| formula | space group | case | functional | remark | maximum zone-center phonon frequency (no LO-TO splitting) [1/cm] |
|---|---|---|---|---|---|
| monoclinic Cu4Hg2SiGeS8 | No. 6 | - | SevenNet-l3i5 (machine-learned potential) | without LO-TO splitting | 467 |
| CdHgSe2 | Cm | +1.5% biaxial strain in the (001) plane | PET-MAD-S 1.6+D3(BJ) (machine-learned potential) | without LO-TO splitting | 182 |
| monoclinic EuCu2Sn2 | No. 12 | at the lattice parameters of CaCu2Sn2 | MACE-MPA-0 (machine-learned potential) | without LO-TO splitting | 193 |
| hexagonal CsIF2 | No. 194 | - | PBEsol+D3(BJ) | without LO-TO splitting | 474 |
| rhombohedral Mn2YBiO6 | No. 146 | at the lattice parameters of Mg2YBiO6 | PET-OMat-S (machine-learned potential) | without LO-TO splitting | 495 |
| double perovskite Ba2LuSbO6 | - | - | r2SCAN+D3(BJ) | without LO-TO splitting | 768 |
| AuInBi | P63mc | - | PBEsol | without LO-TO splitting | 124 |
| orthorhombic KSnH | No. 40 | (001) biaxial strain, ε = -3% | PBEsol | without LO-TO splitting | 1496 |
| orthorhombic InGa3P3As | No. 38 | - | MACE-MPA-0+D3(BJ) (machine-learned potential) | without LO-TO splitting | 362 |
| triclinic CuAgIn2Se2Te2 | No. 1 | strained +1.5% in shear between [010] and [100] | r2SCAN | without LO-TO splitting | 199 |
| trigonal GaGeO3 | No. 162 | [11-20] axis strained by -3.6%, remaining dimensions unchanged | r2SCAN | without LO-TO splitting | 834 |
| orthorhombic Sr2Au3Ga | No. 25 | - | PBEsol | without LO-TO splitting | 191 |
| monoclinic Ba2Sc2O5 | No. 12 | - | HSE06 | without LO-TO splitting | 616 |
| trigonal CdZnSeTe | No. 156 | (0001) biaxial strain, ε = -3% | r2SCAN | without LO-TO splitting | 228 |
| tetragonal AgIn2PSe2 | No. 119 | (001)-plane biaxial strain: +1%, cell clamped out of plane | PET-MAD-S 1.6 (machine-learned potential) | without LO-TO splitting | 301 |
| Nb4CN | I-4m2 | - | PBEsol | without LO-TO splitting | 664 |
| tetragonal calcium ferrate(VI) | No. 82 | at the lattice parameters of CaRuO4 | PBEsol | without LO-TO splitting | 832 |
| monoclinic AgAuS | No. 11 | (100) biaxial strain, ε = -1% | r2SCAN+D3(BJ) | without LO-TO splitting | 323 |
| K2NiF4-type barium orthostannate | - | - | r2SCAN | without LO-TO splitting | 605 |
| rhombohedral Cs2K2ZnAs2 | No. 166 | at the lattice parameters of Cs2K2ZnSb2 | PBEsol | without LO-TO splitting | 290 |
| cubic RhSi2 | No. 225 | - | PBEsol | without LO-TO splitting | 291 |
| tetragonal ZrCdGa2 | No. 123 | pressure: 1.5 GPa | PET-MAD-S 1.6 (machine-learned potential) | without LO-TO splitting | 214 |
| tetragonal Sn2Zn3Te5 | No. 119 | - | r2SCAN | without LO-TO splitting | 178 |
| tetragonal Pt2CuAl | No. 123 | - | PET-OMAD-S (machine-learned potential) | without LO-TO splitting | 260 |